Formula  Space group  System  Functional  Surface energy [J m-2]  experiment
Ag2ZnSiO4  I-4  (112) surface  DFT (r2SCAN)  0.85  -
Fe8Al  I4/mmm, tetragonal  (301)-oriented surface  DFT (r2SCAN)  2.36  -
Y5Ru2  C2/c, monoclinic  (311)-oriented surface  DFT (r2SCAN)  1.15  -
Dy3InSe2  Immm, orthorhombic  (103)-oriented surface  r2SCAN+rVV10  0.91  -
Ba3Si2As4  C2/c, monoclinic  (24-1)-oriented surface  r2SCAN+rVV10  0.56  -
Pd13Al2  C2/m  (001) surface  DFT-PBEsol  1.53  -
CaBi2Nb2O9  Cmc2_1, orthorhombic  (511)-oriented surface  DFT (r2SCAN)  0.94  -
hcp Cu  -  (0001)-oriented surface  r2SCAN+rVV10  1.87  Cu (Fm-3m): mean surface energy = 1.7 J/m² (solid-vapor)
YCu6In6  Immm, orthorhombic  (100)-oriented surface  DFT (r2SCAN)  1.02  -
NaCo4O8  R-3m  (0001) surface  DFT (r2SCAN)  0.31  -
Y15Ag16SbSe32  P1, triclinic  (1-11)-oriented surface  DFT (r2SCAN)  0.53  -
Nb10C7  C2/m, monoclinic  (130)-oriented surface  DFT (LDA)  3.03  -